1. amorphous Ga-Zn-O with Ga:Zn = 5:1, O atom (bonded to 3 Ga; to 4 Ga without the defect; 2.48 Å from the defect) at interstitial H (charge -1; as a hydroxyl; nearest metals Ga at 2.5 Å, Ga at 2.6 Å, Ga at 2.6 Å, Ga at 2.7 Å and Ga at 2.8 Å): r2SCAN (remark: such values missed their lab check; a learned potential made the glass; metals trap two of the electrons, and in HSE06 such forms are almost never as stable as charge +1) NQCC C_Q for ¹⁷O 5.14 MHz, quadrupolar asymmetry parameter η_Q 0.32
2. gas-phase reaction AlCpMe2 → AlCpMe + Me: a collision-limit estimate on ωB97M(2)//PBE0-D3(BJ) (remark: not checked against measurements) upper bound on log10(k∞/s⁻¹) at 200 °C -18.3, upper bound on log10(k∞/s⁻¹) at 300 °C -11.9, upper bound on log10(k∞/s⁻¹) at 400 °C -7.4
3. monoclinic hafnium dioxide (space group No. 14), In(Hf)–V(O), O sublattice position coordinated by 3 Hf atoms, mean separation 2.08 Å, total spin magnetization 1 μB (charge state 0), 0 μB (charge state -1): r2SCAN (remark: one charge is never the lowest (negative U); this method missed its lab check) (-/0) CTL above the VBM 2.54 eV, (-/0) CTL below the CBM 2.05 eV
4. an isolated pair of neutral B and Fe atoms, lowest electronic state found, classical scattering by the repulsive part of the potential, Fe striking B at rest, by laboratory energy: scalar-relativistic r2SCAN (remark: not checked against measurements) nuclear contribution to the stopping cross section at 617 eV 288 eV Å², nuclear contribution to the stopping cross section at 1850 eV 493 eV Å², nuclear contribution to the stopping cross section at 6166 eV 721 eV Å², nuclear contribution to the stopping cross section at 18498 eV 873 eV Å²
5. Nb_2 cluster on an h-BN monolayer, minimum-energy surface-parallel geometry: r2SCAN+rVV10 smallest Nb-Nb separation within the cluster 2.15 Å, min. distance to a surface nitrogen atom 2.32 Å, net atomic charge summed over the cluster, Bader method 0.45 e, Hirshfeld net spin population N↑ − N↓ of the cluster 0.0 μB, adhesion energy relative to the free cluster frozen in its supported geometry (positive = bound) 1.43 eV
6. the gas-phase reaction ZnHI → ZnH + I: CCSD(T)//PBE0-D3(BJ) enthalpy of bond dissociation at 298 K 339.4 kJ/mol
7. clean W(110), reaction MoOF4 → MoF4* + O* at a full inhibitor layer of acetylacetone (enol) (bound by Hacac → C5H7O2* + ½ H2; 2.7 per nm²), less one molecule per cell,, supercell area 1.48 nm², p_gas = 10 Pa: transition-state theory on rev-vdW-DF2//r2SCAN+rVV10 (remark: not checked against measurements; its electronic state is in doubt; with estimated vibrations) Arrhenius activation energy referenced to the adsorbed state at 400 °C 0.36 eV, decadic logarithm of the rate coefficient in s⁻¹ for reaction out of the adsorbed state at 400 °C 10.6, log10 of the reverse rate constant in s⁻¹ at 400 °C 6.2, log10 of the reaction probability per surface collision at 400 °C 0.0
8. gas-phase dissociation ZnEt2(PMe3)⁺ → ZnEt(PMe3) + C2H5⁺: ωB97M-V//ωB97X-D3(BJ) (remark: not checked against measurements) reaction energy for dissociation at 0 K 4.11 eV